{"compound": "AlCl3 adsorbed on amorphous SiO2 with 2.1 OSiMe3 and 2.1 OH per nm²", "system": "coverage 0.69 per nm², intact", "method": "r2SCAN+rVV10", "remark": "distant slab atoms move, so it may depend on the cell's size; one small patch, and a learned potential made the glass; the surface is metastable, as it has a lower form", "shortest Al(adsorbate)-O(surface) bond length [Å]": 1.85, "shortest hydrogen bond donated by surface O-H groups, H···Cl distance [Å]": 2.18, "largest Al-Cl bond length change upon adsorption [Å]": 0.061}
{"compound": "Ru(0001), with a quarter layer of O in hcp hollows (2×2)", "system": "Cl atom (bonded to Si, and to Ru of the surface) of intact adsorbed SiCl2, coverage 0.99 per nm²", "method": "r2SCAN ΔSCF on r2SCAN+rVV10 geometries", "remark": "its lab check passed, but had no case like this; a bond of the surface opens", "Cl 2p3/2 BE (vs. EF, one-point calibration to experiment) [eV]": 198.77}
{"compound": "amorphous 10:1:1 indium-gallium-zinc oxide", "system": "O atom (bonded to 3 In; 2.51 Å from the defect) at an O vacancy (charge +2; the missing O was bonded to 4 In; nearest metals In at 2.2 Å, In at 2.5 Å, In at 2.6 Å, In at 2.6 Å and In at 3.7 Å)", "method": "r²SCAN", "remark": "not checked against measurements; a learned potential made the glass; without the cell's charged background, about 0.2 eV higher per unit of positive charge; with the core hole its sign may differ", "initial-state chemical shift of the O 1s binding energy from its mean in the defect-free film [eV]": 0.45, "initial-state oxygen 1s core-electron binding energy minus that of the same atom without the defect [eV]": 0.46}
{"compound": "wurtzite ZnO", "space_group": "P63mc", "system": "Ce on Zn's site", "method": "r²SCAN", "number of unpaired electrons in the +2 charge state": 0.0, "number of unpaired electrons in the +1 charge state": 1, "μ_Ce in the PAW sphere at defect charge state q = +1 [μ_B]": 0.77}
{"compound": "bare C54-TiSi2(001)", "method": "PBEsol ΔSCF on r2SCAN+rVV10 geometries", "remark": "its lab check passed, but had no case like this; the thin slab distorts; the surface is metastable, as it has a lower form; its calibration, in a metal, may not carry over", "Fermi-referenced Ti 2p3/2 binding energy of the interior line in the bulk, calibrated using one measured line [eV]": 453.36}
{"compound": "Rh_6 on NH-terminated TiN(111), NH filling every site of the next N layer", "system": "most stable of the structures adsorbed flat", "method": "r2SCAN+rVV10", "remark": "a lower flat form between the capping groups may have been missed; an idealized termination", "shortest Rh-Rh distance in the cluster [Å]": 2.29, "d_min to surface H [Å]": 2.01, "cluster net charge from Bader analysis [e]": -0.36, "sum of the Hirshfeld spin moments of the cluster atoms [μ_B]": 7.4, "cluster–substrate binding energy excluding the relaxation of the detached cluster (positive = bound) [eV]": 2.30}
{"compound": "gas-phase reaction e + SnFBr₃ → SnBr₃ + F⁺ + 2e", "method": "PBE0-D3(BJ)//ωB97X-D3(BJ)", "remark": "not checked against measurements", "thermochemical threshold Eth(0 K) [eV]": 21.78}
{"compound": "OH-terminated amorphous HfO₂ (6.7 OH nm⁻²)", "system": "benzoic acid adsorbed, simulation cell cross-section 1.19 nm²", "method": "rev-vdW-DF2//r2SCAN+rVV10", "remark": "not checked against measurements; one patch of a glass that a learned potential made", "molecular adsorption energy (negative if bound) [eV]": -1.48}
{"compound": "clean NiSi(010) (Pnma setting, b the shortest axis)", "system": "F atom (bonded to Mo, and to Si of the surface; one of 2 alike) of intact adsorbed MoF6, surface concentration Γ = 0.89 nm⁻²", "method": "RPBE ΔSCF on r2SCAN+rVV10 geometries", "remark": "its lab check passed, but had no case like this; the thin slab distorts; the surface is metastable, as it has a lower form; partly dissociated, with a bond stretched by over 18%; at best metastable, as a reacted form is lower", "F 1s BE (vs. EF, one-point calibration to experiment) [eV]": 685.87}
{"compound": "NH adsorbed on a (111) iridium surface already carrying 5.8 NH per square nanometer", "system": "cell cross-section 1.03 nm^2", "method": "optB88-vdW//rev-vdW-DF2", "remark": "the same calculation in rev-vdW-DF2 missed its lab check on clean surfaces", "E_form using NH₃ gas and H₂ gas as references [eV]": 0.71, "coverage-induced change in adsorption energy from the clean surface (positive if weaker) [eV]": 0.90}
{"compound": "O2 adsorbed on β-Si3N4(0001) with 6.0 OH and 6.0 NH per nm²", "system": "coverage 0.67 per nm², intact", "method": "ωB97M-V//r2SCAN+rVV10", "remark": "not checked against measurements; the surface is metastable, as it has a lower form", "E_ads (negative for stable adsorption) [eV]": -0.15}
{"compound": "polar orthorhombic (Pca21) Hf0.5Zr0.5O2 with Ca on 3.12% of the cation sites and compensating vacancies on 1.56% of the O sites", "system": "(001) film at -1% biaxial strain, one quasi-random Zr16Hf15CaO63 cell, uniform polarization reversal with oxygen crossing the cation planes, through Pbcm", "method": "GGA-PBEsol", "remark": "the same calculation in r2SCAN+rVV10 missed its lab check; real films switch at far lower fields", "intrinsic Ec from the steepest slope of the path (forward) [MV/cm]": 18.5, "intrinsic coercive field from the maximum slope of the switching path, backward [MV/cm]": 19.8}
{"compound": "the gas-phase reaction Al(C2H5)2(dmap) → Al(CH3N(CH3)CHCH(CH3)O)(C2H5) + C2H6", "system": "dmap: 1-dimethylamino-2-propoxide", "method": "optB88-vdW//PBE0-D3(BJ)", "remark": "not checked against measurements", "298 K enthalpy of reaction [kJ/mol]": 148.5}
{"compound": "OH-terminated amorphous Al₂O₃ (7.2 OH nm⁻²)", "system": "full inhibitor layer of octylphosphonic acid (bound by OctPO3H2 → OctPO3H2*), inhibitor coverage 4.5 nm⁻² (molecules), 1.11 nm² cell", "method": "transition-state theory on ωB97M-V//r2SCAN+rVV10", "remark": "r2SCAN+rVV10 missed its lab check on layers' densities and losses; one patch of a glass that a learned potential made; some protons have moved; the slab has a lower form", "log10 k_des (k_des in s⁻¹) for desorption of the intact molecule at 150 °C": -2.5, "log10 k_des (k_des in s⁻¹) for desorption of the intact molecule at 250 °C": 2.3, "log10 k_des (k_des in s⁻¹) for desorption of the intact molecule at 350 °C": 5.6, "log10 k_des (k_des in s⁻¹) for desorption of the intact molecule at 450 °C": 7.9}
{"compound": "vacant O site with 2 neighboring Hf exchanged for 2 La near the boundary between an amorphous HfO₂ film and the underlying amorphous In₃GaZn₂O₈", "system": "distance from interface 1 into the amorphous HfO₂: 0.1 Å", "method": "HSE", "remark": "one site in one model; shallow levels aren't counted", "preferred charge state for a Fermi level at the valence band top of amorphous In₃GaZn₂O₈ [e]": 2, "most stable charge state when EF lies at the CBM of a-In₃GaZn₂O₈ [e]": 0.00}
{"compound": "near-interface oxygen vacancy at the Al₂O₃/In₀.₅Ga₀.₅As(001) interface with cation termination", "system": "4.5 Å into the amorphous Al2O3 from interface 2, the lower cation-terminated (001) face of In0.5Ga0.5As against Al2O3, at a site bonded to 3 Al", "method": "HSE", "remark": "one site in one model; one charge is only metastable; this method missed its lab check", "+1/0 trap level above the In₀.₅Ga₀.₅As valence band edge [eV]": 1.97, "conduction band minimum of In₀.₅Ga₀.₅As minus the (+1/0) charge transition level [eV]": -1.45, "(+1/0) charge transition level above the VBM of amorphous Al₂O₃ [eV]": 4.09, "EC − Et (+1/0, a-Al₂O₃) [eV]": 1.35}